| Crystal | Case | Method | Change in slab dipole per cell along the outward normal from before to after the step, once any volatile product has left [e Å] |
|---|---|---|---|
| hydroxylated α-cristobalite SiO2(101) (single silanols, 4.9 OH/nm²) | reaction O-BCl2* + N2H4 → O-BCl(NHNH2)* + HCl (co-reactant's ligand exchange; following O-H* + BCl3 → O-BCl2* + HCl; the grafted B is bonded to one O of the surface), 1.63 nm² cell | r2SCAN+rVV10 | 0.20 |